According to SevenNet-0 (machine-learned potential), Ca₃Sr(111) surface in Pm3̄m (9.7 Å film) has a surface energy σ of 0.2 J/m2.
According to MS2, the (0001) surface of hcp Ag in P63/mmc (9.5 Å film) (remark: doubtful: it includes the strain energy of another functional's geometry) has a surface energy σ of 1.0 J/m2. When Ag (Fm-3m) is measured, the mean surface energy is 1.14 J/m².
At the MACE-MPA-0 (machine-learned potential) level, PtPdNi₂Ge₄ in Pm shows an atomic volume of 15 Å³ per atom.
At the DFT-PBE level, InTaS₂Se₂(001) surface in P2₁/c (9.5 Å film) (remark: doubtful: it includes the strain energy of another functional's geometry) shows a surface energy σ of -0.1 J/m2.
At the DFT-PBEsol level, Bi₄P₄Te₃S₃ in P2/m shows an E_f of 0.1 eV/atom.
At the DFT-PBE level, neutral copper in an interstitial position (Cuᵢ) in indium arsenide in Imm2 (under +2.25% of biaxial strain in the (110) plane, 32-atom cell, As-rich) (remark: doubtful) shows a formation energy of 1.0 eV.
At the r2SCAN+D3(BJ) level, a nanosheet of Hf₃SSe₅ in Cm (3 layers) shows an energy of cleavage of 0.4 J/m2.
According to DFT (LDA), the (11-20) surface of TaRu in R-3m (5.8 Å film) (remark: doubtful: it includes the strain energy of another functional's geometry) has a surface energy σ of 2.6 J/m2.
At the DFT-PBEsol level, MgCd₃O₄ in Pm3̄m shows an incompressibility of 141 GPa.
According to DFT-PBE, Al6SiGe in P-6m2 has an atomic volume of 17 Å³ per atom.
At the DFT-PBEsol level, a neutral zinc vacancy (V_Zn) in Zn₂GaAl₃O₈ in R3̄m (28-atom cell) shows a total spin magnetic moment of the cell of 2 Bohr magnetons and a largest local magnetic moment (spin contribution) of 0.397 Bohr magnetons.
At the optB88-vdW level, Pd₅InP in P4/mmm shows an electronic DOS in a window of about ±0.4 eV centered on the Fermi energy of 0.208 states/eV per atom.